{"formula": "Mg2Ir12P7", "sg": "P-6", "xc": "r²SCAN", "free-carrier plasma frequency [eV]": 1.96, "Fermi velocity v_F (rms) [×10⁵ m/s]": 2.12, "ρ_0 × λ [×10⁻¹⁶ Ω m²]": 31.3, "plasma frequency along the direction where it is lowest [eV]": 1.50, "maximum plasma energy ħω_p [eV]": 2.65, "best-axis ρλ [×10⁻¹⁶ Ω m²]": 18.2}
{"formula": "BaPdGe3", "sg": "No. 63", "xc": "r²SCAN", "resistivity–mean free path product along the worst axis [×10⁻¹⁶ Ω m²]": 33.9}
{"formula": "LiAlSeS", "sg": "No. 9", "xc": "r²SCAN shifted to the HSE06 gap", "n(0)": 2.10, "ε_∞": 4.41, "n at 589 nm": 2.17, "birefringence Δn at long wavelengths": 0.034, "birefringence Δn at 589 nm": 0.041, "Abbe number": 23}
{"formula": "Fe6Al2B", "sg": "No. 225", "xc": "r²SCAN", "average Bader charge of Fe [e]": -0.26, "average Bader charge of Al [e]": 1.26, "average Bader charge of B [e]": -0.95}
{"formula": "Mg3Au2Bi", "sg": "No. 123", "xc": "r²SCAN", "spectral reflectance R(λ) at 450 nm [%]": 82, "spectral reflectance R(λ) at 550 nm [%]": 80, "spectral reflectance R(λ) at 633 nm [%]": 83, "spectral reflectance R(λ) at 650 nm [%]": 84}
{"formula": "NaNb10O18", "sg": "No. 14", "xc": "r²SCAN", "effective valence band density of states (300 K) [cm^-3]": 2.7e+20, "energy offset ΔE to the next same-spin valence band [eV]": 0.00, "ΔE to VB top of opposite spin [eV]": 0.07}
{"formula": "tin monosulfide (SnS)", "sg": "No. 87", "xc": "r²SCAN+rVV10", "density of states effective mass for electrons [m_e]": 2.3, "effective density of states at the conduction band edge at 300 K [cm^-3]": 8.9e+19, "energy separation between the two lowest conduction bands [eV]": 0.59, "effective mass of holes [m_e]": 0.45, "effective hole mass for density of states calculations [m_e]": 1.0, "effective valence band density of states (300 K) [cm^-3]": 2.5e+19, "experiment": "SnS (orthorhombic, Pnma): hole mass 0.95 m_e (density-of-states)"}
{"formula": "MnPdGe", "sg": "No. 189", "xc": "r²SCAN", "resistivity–mean free path product along the worst axis [×10⁻¹⁶ Ω m²]": 19.7, "current spin polarisation P [%]": 42}
{"formula": "AcGaIrO6", "sg": "No. 149", "xc": "r²SCAN", "electron mass m* in the basal (ab) plane [m_e]": 1.6, "electron effective mass along c [m_e]": 1.5}
{"formula": "Mg3Ag4Al", "sg": "No. 166", "xc": "r²SCAN", "density of states at the Fermi level [per eV per atom]": 0.23}
{"formula": "Na2PtBr5", "sg": "No. 63", "xc": "r²SCAN+rVV10", "free-carrier plasma frequency [eV]": 2.57, "Fermi velocity v_F (rms) [×10⁵ m/s]": 10.9, "ρ_0 × λ [×10⁻¹⁶ Ω m²]": 80.9, "plasma frequency along the direction where it is lowest [eV]": 0.10, "maximum plasma energy ħω_p [eV]": 4.44, "best-axis ρλ [×10⁻¹⁶ Ω m²]": 27.0}
{"formula": "VCr", "sg": "No. 221", "xc": "r²SCAN", "L*": 80, "CIELAB red-green coordinate a*": -3, "CIELAB yellow-blue coordinate b*": -2, "C* (CIELAB color)": 4}
{"formula": "ZrTaGa", "sg": "No. 129", "xc": "r²SCAN", "resistivity–mean free path product along the worst axis [×10⁻¹⁶ Ω m²]": 20.7}
{"formula": "Ba3Lu2MoO9", "sg": "No. 164", "xc": "r²SCAN", "computed bandgap energy [eV]": 1.93}
{"formula": "SrSbAs", "sg": "No. 11", "xc": "r²SCAN+rVV10", "single-crystal elastic constant C11 [GPa]": 80.3, "single-crystal elastic constant C12 [GPa]": 36.4, "single-crystal elastic constant C13 [GPa]": 28.3, "single-crystal elastic constant C22 [GPa]": 90.8, "single-crystal elastic constant C23 [GPa]": 10.3, "single-crystal elastic constant C33 [GPa]": 68.3}
{"formula": "Zn3GeF8", "sg": "No. 8", "xc": "r²SCAN", "electric field gradient V_zz at Ge [×10²¹ V/m²]": -17.8, "η of the EFG at Ge": 0.14, "modulus of the germanium nuclear quadrupole coupling e²Qq/h [MHz]": 84.5, "highest Ge NQR frequency [MHz]": 14.1}
{"formula": "NaAc2MnO6", "sg": "No. 14", "xc": "r²SCAN+U", "magnetization [T]": 0.18, "spin polarization at the Fermi level [%]": 100}
{"formula": "Ca2Zn4Ga3Sn", "sg": "P-4m2", "xc": "r²SCAN", "ε_2 at 0.5 eV excluding the intraband (Drude) term": 29, "ε_2 at 0.75 eV excluding the intraband (Drude) term": 25, "ε_2 at 1 eV excluding the intraband (Drude) term": 17, "ε_2 at 1.25 eV excluding the intraband (Drude) term": 11, "ε_2 at 1.5 eV excluding the intraband (Drude) term": 17, "ε_2 at 2 eV excluding the intraband (Drude) term": 21}
{"formula": "CrFeP", "sg": "No. 62", "xc": "r²SCAN", "average spin moment m_s per Cr site including the moments it induces [μB]": 2.75, "average spin moment m_s per Fe site including the moments it induces [μB]": 0.27}
{"formula": "Rb4Al2S5", "sg": "No. 33", "xc": "HSE06", "computed E_g^dir [eV]": 4.31, "computed band gap with SOC [eV]": 4.26}
{"formula": "IrPd2Zn4", "sg": "I4/mmm", "xc": "r²SCAN", "elastic shear modulus [GPa]": 61.0, "Young's modulus of elasticity [GPa]": 162, "ν": 0.32, "crystallographic density D_x [g cm⁻³]": 10.4, "K [GPa]": 153, "universal elastic anisotropy index": 1.0}
{"formula": "Rb2CdPuS4", "sg": "No. 10", "xc": "r²SCAN+rVV10", "magnetic moment [μB per atom]": 0.50}
{"formula": "Ca4IrGa12", "sg": "No. 229", "xc": "r²SCAN", "bare conduction-electron plasma energy E_p [eV]": 4.39, "lowest plasmon energy [eV]": 13.77, "plasmonic quality factor −ε_1/ε_2 at 633 nm": 0.56, "total solar absorptance of an opaque surface [%]": 29, "T_vis of a 10 nm film [%]": 22, "average interband ε₂ between 800 and 2500 nm": 58}
{"formula": "Mg4Au5Sn", "sg": "P4/mmm", "xc": "r²SCAN", "ε_2 at 3 eV excluding the intraband (Drude) term": 5.4, "ε_2 at 5 eV excluding the intraband (Drude) term": 2.9}
{"formula": "EuMg2H6", "sg": "No. 123", "xc": "r²SCAN", "computed bandgap energy [eV]": 0.00}
{"formula": "V6RhAl", "sg": "Pm-3", "xc": "r²SCAN", "ΔE_f [eV atom⁻¹]": -0.29}
{"formula": "BaInAl", "sg": "No. 62", "xc": "r²SCAN", "ratio of absorption cross-section to particle volume for a small sphere suspended in water at wavelengths of 400 to 700 nm [μm²/μm³]": 11, "ratio of absorption cross-section to particle volume for a small sphere suspended in water at wavelengths of 700 to 1350 nm [μm²/μm³]": 3.4}
{"formula": "Ti2Ni3Pt4", "sg": "No. 12", "xc": "r²SCAN", "single-crystal elastic constant C44 [GPa]": 133, "single-crystal elastic constant C55 [GPa]": 86.1, "single-crystal elastic constant C66 [GPa]": 122, "single-crystal elastic constant C15 [GPa]": 24.6, "single-crystal elastic constant C25 [GPa]": 3.9, "single-crystal elastic constant C35 [GPa]": -38.2}
{"formula": "SrPd", "sg": "Pnma", "xc": "r²SCAN", "modulus of the palladium nuclear quadrupole coupling e²Qq/h [MHz]": 105, "highest Pd NQR frequency [MHz]": 30.2}
{"formula": "CuIn2SeS3", "sg": "P1", "xc": "r²SCAN", "cell volume per atom [Å³ per atom]": 24.2}
{"formula": "La5Ir2AuIn2", "sg": "No. 127", "xc": "r²SCAN", "ΔE_f [eV atom⁻¹]": -0.74}
{"formula": "Ti4NiRu3", "sg": "Pmmm", "xc": "r²SCAN", "Ti 3d projected DOS at the Fermi level (states/eV per Ti atom)": 0.39, "Ni 3d projected DOS at the Fermi level (states/eV per Ni atom)": 0.28, "Ru 4d projected DOS at the Fermi level (states/eV per Ru atom)": 0.14}